formula	symmetry	method	result
TlAg7Au8F32	I422	PBE0	density 6.70 g/cm³; energy above competing phases 3 meV/atom
La3Si2O7Cl3	P21	an estimate of Ce³⁺'s light (r2SCAN+U ΔSCF and a learned potential's force constants)	estimated Stokes shift of Ce³⁺ 0.51 eV; estimated width of each of Ce³⁺'s two emission bands at 300 K 282 meV